First-principles data

the reaction C2H6* → 2 CH3* on Ir(100) by harmonic transition-state theory on r2SCAN+rVV10//rev-vdW-DF2 (remark: the same calculation in rev-vdW-DF2 missed its lab check on barriers; only an estimate, as no saddle converged) => decadic logarithm of the forward rate coefficient in s⁻¹ at 200 °C -2.3, decadic logarithm of the forward rate coefficient in s⁻¹ at 300 °C 0.1, decadic logarithm of the forward rate coefficient in s⁻¹ at 400 °C 1.9, log10(k_rev/s⁻¹) at 300 °C, per site at unit coverages -3.2, log10 of the fraction of gas-phase collisions with the surface that lead to reaction at 300 °C -10.5